Computed values

We ran r2SCAN+rVV10 on Na3Fe4O8 (space group P1) and found that its maximum local moment m$_{max}$ is 3.45 Bohr magnetons, its J$_s$ is 0.06 T and its ferromagnetic stabilization energy relative to the lowest competing magnetic order is -366.9 meV per magnetic atom. When LiFe3As2 (space group P4mm) is calculated with DFT-PBE, the maximum local moment m$_{max}$ is 2.61 Bohr magnetons, the J$_s$ is 0.00 T, the absolute spin polarisation at the Fermi level is 0.0 % and the ferromagnetic stabilization energy relative to the lowest competing magnetic order is -22 meV per magnetic atom.